DFT results

With SevenNet-0 (machine-learned potential), we obtain for Ba2ZrPbO6 (P4/mmm) a volume of 15.9 Å³ per atom.
With LDA, we obtain for ScIn2GaO6 (R3) (remark: doubtful: it includes the strain energy of another functional's geometry) an E_f of -2.48 eV atom⁻¹.
With PBE, we obtain for TbCrB4 (Pbam) a volume of 9.8 Å³ per atom.
With rSCAN, we obtain for NiSb (Fm-3m) a D(E) averaged from about 0.2 eV below to about 0.2 eV above EF of 0.616 states/eV per atom, a Fermi velocity averaged over the Fermi surface of 9.214 10⁵ m/s and a relative energy E_rel (reference: P63/mmc structure) of 302.9 meV/atom.
Calculations on W3AlC2 (P63/mmc) (+1.5% equibiaxial strain in (0001)) with LDA yield a D(E) averaged from about 0.4 eV below to about 0.4 eV above EF of 0.604 states/eV per atom and an average in-plane stress (tensile positive) of 6.575 GPa.
With PBEsol, we obtain for BaSb2O6 (P-31m) a lowest zone-centre optic mode frequency (negative when imaginary) of 90.92 cm^-1, a one-third of the trace of the high-frequency dielectric tensor of 3.488, a mean long-wavelength refractive index of 1.868 and a double refraction (ne − no) of -0.146.
With LDA, we obtain for EuMg2Bi2 (P-3m1) (+1.6% equibiaxial strain in (0001)) a D(E) averaged from about 0.2 eV below to about 0.2 eV above EF of 0.776 states/eV per atom, a spin polarisation of the electronic states near the Fermi level of 96.64 % and a largest local spin magnetic moment μ_spin of 6.823 μB.
With MACE-MPA-0 (machine-learned potential), we obtain for PtCu3 (Pm-3m) a lowest zone-centre optic mode frequency (negative when imaginary) of 126.1 cm^-1.
Calculations on Fe5B2Si (I4/mcm) (-0.8% biaxial strain in the (001) plane) with PET-OMat-S (machine-learned potential) yield a strain-induced change in total energy of 1.286 meV/atom and an average in-plane stress (tensile positive) of -2.678 GPa.
With SevenNet-l3i5 (machine-learned potential), we obtain for NbMoV2O8 (Pmmm) (-1.6% equibiaxial strain in (001)) a volume of 11.3 Å³ per atom.
With HSE06, we obtain for Pb2ZrTiO6 (P4mm) (-2% equibiaxial strain in (001)) a theoretical min. direct gap of 3.832 eV.
With r²SCAN+D4, we obtain for Bi2Se (P-3m1) (remark: doubtful) a D(E) averaged from about 0.4 eV below to about 0.4 eV above EF of 0.449 states/eV per atom.
With PBE, we obtain for W2MnC2 (P4/mbm) a net magnetization of 0.35 μB/atom.
With SevenNet-0 (machine-learned potential), we obtain for MgSnAs2 (R3m) an elastic constant C44 of 9.32 GPa, a Poisson's ratio (Voigt–Reuss–Hill average) of 0.354, a polycrystalline longitudinal elastic wave velocity vl of 3.666 km s⁻¹, a S-wave velocity of the polycrystalline material of 1.741 km s⁻¹ and a Debye temperature from elastic constants of 190.0 K.
With LDA, we obtain for TaNb3Co8 (P-4m2) a cell parameter a of 4.659 Å, a lattice parameter c of 6.587 Å, a calculated density of 10.82 g/cc, a mean nearest-neighbor separation of 2.458 Å, a shortest Ta–neighbor distance in the first coordination shell of 2.726 Å and a maximum distance from Ta to its first-shell neighbors of 2.859 Å.
With revPBE, we obtain for Ge2As2Te5 (P-3m1) a theoretical min. direct gap of 0.317 eV.
Calculations on RhCuAl4 (P4/mmm) (at 2.5 GPa) with PBEsol yield a theoretical bandgap energy of 0.00 eV.
Calculations on Ga8Te3Se3S2 (Pm) (under +2.25% shear between [100] and [010]) with PBE+D3(BJ) yield a mean nearest-neighbor separation of 2.467 Å, a shortest Se–neighbor distance in the first coordination shell of 2.470 Å and a maximum distance from Se to its first-shell neighbors of 2.528 Å.
Calculations on Al3In (I4/mmm) ((001) plane strained biaxially by +2%, remaining dimensions unchanged) with PBEsol yield a mean nearest-neighbor separation of 2.999 Å, a shortest Al–neighbor distance in the first coordination shell of 2.999 Å and a maximum distance from Al to its first-shell neighbors of 3.051 Å.
With PET-OMat-S (machine-learned potential), we obtain for Cr4GaInC2 (P-6m2) an E_f of -0.08 eV atom⁻¹.
With PBE, we obtain for Ba2ZrTiSe6 (P-3m1) a D(E) averaged from about 0.2 eV below to about 0.2 eV above EF of 0.301 states/eV per atom.
With WC, we obtain for Ni2Ge (P63/mmc) (+2% equibiaxial strain in (0001)) a D(E) averaged from about 0.2 eV below to about 0.2 eV above EF of 0.627 states/eV per atom, a strain-induced change in total energy of 10.89 meV/atom and an average in-plane stress (tensile positive) of 7.563 GPa.
With r²SCAN+rVV10, we obtain for GeSi3O8 (Cmmm) (+1.6% equibiaxial strain in (001)) a hole effective mass (harmonic mean over directions) of 1.314 m_0, a strain-induced change in total energy of 6.475 meV/atom and an average in-plane stress (tensile positive) of 7.662 GPa.
Calculations on Zr2As3Se (P4mm) with PBE yield a theoretical bandgap energy of 0.00 eV.